Computed values

At the r2SCAN+rVV10 level, rhombohedral InGeAsS in R3m shows a net magnetic moment μ of 0.00 μB/atom. According to DFT (r2SCAN), hexagonal Mo3KS3 in P63/m has a net magnetic moment μ of 0.00 μB/atom. At the r2SCAN+U level, PbCuGe2O6 in Pbca shows an incompressibility of 97 GPa. At the DFT (r2SCAN) level, trigonal Si2OS3 in P-31m (window: 120 400) shows a position of the strongest Raman peak between 120 and 400 cm⁻¹ of 297 cm⁻¹, a scattering efficiency S of the strongest band at Raman shifts from 120 to 400 cm⁻¹ of 493.4 10⁻⁹ per cm and steradian, a total Raman scattering efficiency in the 120–400 cm⁻¹ range (excluding LO modes) of 805.5 10⁻⁹ per cm and steradian, a peak area of the strongest Raman mode in the 120–400 cm⁻¹ region normalized to the area of the entire spectrum of 53 % and an ω_max(Γ) without LO-TO splitting of 1166 cm⁻¹. At the DFT (r2SCAN) level, monoclinic Si17C18 in Cm shows a V/N of 10.2 A^3/atom. According to r2SCAN+DMFT at 600 K with no U on the anions and a fixed double counting, paramagnetic, from the conductivity under 0.5 eV, NaMn2Te3 in P-3m1 (double counting: fixed, bands: r2scan, kelvin: 600, wavelength: 5000) has a DMFT plasma frequency from the optical conductivity below 0.5 eV of 2.40 eV. According to Ziman's formula (on r2SCAN's electron-phonon coupling, with PBEsol's spin-orbit correction), trigonal Zr2CI2 in P-3m1 (spin-orbit: if heavy) has a temperature coefficient of the phonon-limited resistivity at 300 K (r2SCAN, with any spin-orbit correction) of 0.421 % per K. At the DFT (r2SCAN) level, the (001) surface plane of tetragonal AlMnSi in P4/nmm (without spin polarization) shows an electron work function of 3.04 eV. At the hybrid DFT (HSE06) level, triclinic C35H4 in P-1 shows a calculated bandgap energy of 0.06 eV. According to DFT (r2SCAN), hexagonal MoBe4O7 in P63mc (temperature: 300) has a lattice thermal conductivity along the most conductive direction at 300 K (BTE, r2SCAN) of 31.42 W/(m K), an average LTC at 300 K excluding isotope scattering, from r2SCAN Boltzmann transport calculations of 30.92 W/(m K), a four-phonon contribution to the total scattering rate of heat-carrying phonons at 300 K (BTE, r2SCAN) of 2.5 %, a Λ at κ_cum/κ_L = 0.5 (r2SCAN phonon BTE, 300 K) of 192.4 nm, a κ_L along a at 300 K (BTE, r2SCAN) of 28.24 W/(m K) and a κ_ph(300 K) parallel to b from the Peierls–Boltzmann equation at the r²SCAN level of 28.24 W/(m K). According to DFT (r2SCAN), orthorhombic CuSi2O5 in Pnma (temperature: 300) has a four-phonon contribution to the total scattering rate of heat-carrying phonons at 300 K (BTE, r2SCAN) of 20.3 % and a Λ at κ_cum/κ_L = 0.5 (r2SCAN phonon BTE, 300 K) of 11.2 nm. At the DFT (r2SCAN) level, orthorhombic Nb2MgCu4Te8 in C222 shows a calculated bandgap energy of 1.00 eV. At the PBEsol, with the gap widened to HSE06's level, LiNbO3-type ZnGeO3 in R3c (carriers: electrons) shows an ion-clamped dielectric constant (E_g increased to the HSE06 value) of 4.2 and an ε_static (E_g widened to the HSE06 value) of 19.6. At the DFT (r2SCAN) level, SrC6F in P63/mmc shows a bulk resistivity at room temperature of 8.6 μΩ cm. At the r2SCAN+rVV10 level, tetragonal YSbTe4 in P4/nmm shows a net magnetic moment μ of 0.00 μB/atom. According to hybrid DFT (HSE06), HgGa2SiSb4 in I-42m has a calculated bandgap energy of 0.36 eV.